Simulation summary

| compound | symmetry | case | theory | remark | result |
|---|---|---|---|---|---|
| Mg5SSe4 | I4/mmm | (001)-plane biaxial strain: -1.5% | DFT (PBEsol) | - | ΔE vs. the undeformed cell 4.413 meV/atom; mean in-plane normal stress in the tension-positive convention -2.442 GPa |
| Li2CdSiSe2Te2 | Fmm2 | - | DFT (PBEsol) | doubtful | directional harmonic mean hole mass ⟨1/m_h*⟩⁻¹ 0.667 m₀ |